Calculations on BaTiO3 (space group Amm2) (-3% biaxial strain in the (010) plane) with PBE yield an E(ε) − E(0) of 24.28 meV atom⁻¹ and a direction-averaged in-plane stress σip (positive for tension) of -9.995 GPa.